| Formula | Case | Functional | Remark | Reactive adsorption energy relative to the gas-phase molecule (negative = exothermic) [eV] |
|---|---|---|---|---|
| Zr(NMe2)4 adsorbed on bare W(110) | coverage 0.88 per nm², reacted: split into ZrC8H23N4 (on W) and H (on W), 2 C-H bonds opened and 1 Zr-H bond formed | r2SCAN+rVV10 | this method missed its lab check; other products may be lower | -5.27 |
| SF₄ adsorbed on the clean, buckled-dimer Ge(100)-p(2×2) surface | coverage 0.78 per nm², reacted: split into SF2 (on Ge) and 2 × F (on Ge), 2 S-F bonds opened | HSE06-D3//r2SCAN+rVV10 | the same calculation in r2SCAN+rVV10 missed its lab check; other products may be lower | -2.96 |
| PCl₃ on amorphous Al₂O₃ with 7.2 OH/nm² | coverage 0.90 per nm², reacted: split into PCl2 (on O) and HCl (with H from the surface, unbound), 1 P-Cl bond opened | HSE06-D3//r2SCAN+rVV10 | not checked against measurements; one small patch, and a learned potential made the glass; the surface is metastable, as it has a lower form; other products may be lower | -1.65 |
| SiH3(NMe2) adsorbed on hydroxylated bixbyite In2O3(111), with 3.4 bridging OH per nm² | coverage 0.56 per nm², reacted: split into SiC2H8N (on O) and H (on O), 1 Si-H bond opened | RPBE-D3//r2SCAN+rVV10 | not checked against measurements; electrons probably enter the slab's conduction band, so it's sensitive to the cell and method; other products may be lower | -1.75 |
| HF adsorbate on a hydroxylated monoclinic HfO₂(-111) surface with terminal and bridging OH coverages of 2.3 and 2.3 per nm², respectively | coverage 0.76 per nm², reacted: split into F (on Hf) and H (on O), 1 F-H bond opened | r2SCAN+rVV10 | not checked against measurements; other products may be lower | -1.87 |
| F₂/anatase-TiO₂(101), clean surface | coverage 0.86 per nm², reacted: split into 2 × F (on Ti), 1 F-F bond opened | r2SCAN+rVV10 | not checked against measurements; other products may be lower | -3.63 |
| HF(ads) on bare monoclinic-phase ZrO₂(001) | coverage 0.93 per nm², reacted: split into F (on Zr) and H (on O), 1 F-H bond opened | ωB97M-V//r2SCAN+rVV10 | not checked against measurements; the surface is metastable, as it has a lower form | -3.09 |
| AlMe2Cl adsorbed on β-Si3N4(0001) with 6.0 Cl and 6.0 NH per nm² | coverage 0.67 per nm², reacted: split into AlCH3Cl2 (with Cl from the surface, unbound) and CH3 (on Si), 1 Al-C bond opened | r2SCAN+rVV10 | not checked against measurements; counts from the monomer, though the vapour can be largely dimers; other products may be lower | -1.16 |
| WCl₆ on unpassivated CoSi₂(111), Si-Co-Si trilayer-terminated | coverage 0.91 per nm², reacted: split into WCl5 (on Co and Si) and Cl (on Si), 1 W-Cl bond opened | rev-vdW-DF2 | not checked against measurements; other products may be lower | -2.53 |
| WOCl₄ on bare NiSi(010), Miller indices referred to the Pnma cell with b as the short axis | coverage 0.89 per nm², reacted: split into WOCl3 (on Ni and Si) and Cl (on Si), 1 W-Cl bond opened | vdW-DF2 | not checked against measurements; the thin slab distorts; the surface is metastable, as it has a lower form; other products may be lower | -2.25 |
| Ru(0001) with adsorbed PH₃ and no other surface species or termination layer | coverage 0.99 per nm², reacted: split into P (on Ru) and 3 × H (on Ru), 3 P-H bonds opened | r2SCAN+rVV10 | this method missed its lab check; other products may be lower | -4.32 |
| GaEt3 adsorbed on bare Si0.5Ge0.5(100), with buckled dimers (p(2×2)) | coverage 0.82 per nm², reacted: split into GaC4H10 (on Ge) and C2H5 (on Si), 1 Ga-C bond opened | HSE06-D3//r2SCAN+rVV10 | the same calculation in r2SCAN+rVV10 missed its lab check; one random arrangement of the alloy; other products may be lower | -3.10 |
| SO₂ on amorphous SiO₂ with 4.1 OH/nm² | coverage 0.69 per nm², reacted: 1 of its O on 1 Si, its S on 1 O, inserted into a surface bond, and in the surface 1 Si-O bond opened | ωB97M-V//r2SCAN+rVV10 | the same calculation in r2SCAN+rVV10 missed its lab check; one small patch, and a learned potential made the glass; the surface is metastable, as it has a lower form; other products may be lower | -0.83 |
| C₂H₄/Si(100)-(2×1)-H (one H bonded to each dimer atom) | coverage 0.85 per nm², reacted: C2H5 (with H from the surface, on Si) | rev-vdW-DF2//r2SCAN+rVV10 | not checked against measurements; other products may be lower | -1.53 |
| Cu(111) with adsorbed HI and no other surface species or termination layer | coverage 1.14 per nm², reacted: split into I (on Cu) and H (on Cu), 1 I-H bond opened | vdW-DF2 | the same calculation in r2SCAN+rVV10 missed its lab check; other products may be lower | -1.34 |
| Ti(0001) with adsorbed OH and no other surface species or termination layer | coverage 0.84 per nm², reacted: split into O (on Ti) and H (on Ti), 1 O-H bond opened | r2SCAN+rVV10 | this method missed its lab check; the slab's magnetism is unchecked; the slab's magnetism is probably much exaggerated; other products may be lower | -7.20 |
| SiCl4 adsorbed on bare Co(0001) | coverage 1.19 per nm², reacted: split into SiCl2 (on Co) and 2 × Cl (on Co), 2 Si-Cl bonds opened | vdW-DF2 | the same calculation in r2SCAN+rVV10 missed its lab check; other products may be lower | -1.43 |
| W(CO)₆ adsorbate on a clean TiSi₂(001) substrate (C54 phase) | coverage 0.64 per nm², reacted: split into WC6O5 (on Si and Ti) and O (on Si and Ti), 1 C-O bond opened | r2SCAN+rVV10 | not checked against measurements; the thin slab distorts; the surface is metastable, as it has a lower form; other products may be lower | -4.35 |
| HCl/RuAl(110) adsorption system with a bare substrate | coverage 1.00 per nm², reacted: split into Cl (on Al and Ru) and H (on Ru), 1 Cl-H bond opened | r2SCAN+rVV10 | this method missed its lab check; other products may be lower | -2.37 |
| chlorotrimethylsilane molecule adsorbed on the clean (10-10) face of AlN | coverage 1.08 per nm², reacted: split into SiC3H9 (on Al and N) and Cl (on Al), 1 Si-Cl bond opened | r2SCAN+rVV10 | not checked against measurements; other products may be lower | -2.93 |
| SiBr4 adsorbed on bare Rh(111) | coverage 1.01 per nm², reacted: split into SiBr (on Rh) and 3 × Br (on Rh), 3 Br-Si bonds opened | vdW-DF2 | the same calculation in r2SCAN+rVV10 missed its lab check; other products may be lower | -3.38 |
| Ta(NMe2)5 adsorbed on amorphous InGaZnO4 with 6.9 OH per nm² | coverage 0.86 per nm², reacted: TaC10H31N5 (with H from the surface, on Ga and O) | ωB97M-V//r2SCAN+rVV10 | not checked against measurements; one small patch, and a learned potential made the glass; the surface is metastable, as it has a lower form; other products may be lower | -2.10 |
| HI/(2×2)-O/Ir(111) with a quarter monolayer of fcc-site O | coverage 0.98 per nm², reacted: split into I (on Ir) and H (on O), 1 I-H bond opened | vdW-DF2 | not checked against measurements; other products may be lower | -1.21 |
| Al(111) with adsorbed SiH₂Cl₂ and no other surface species or termination layer | coverage 0.91 per nm², reacted: split into SiH2Cl (on Al) and Cl (on Al), 1 Si-Cl bond opened | rev-vdW-DF2 | the same calculation in r2SCAN+rVV10 missed its lab check; other products may be lower | -1.00 |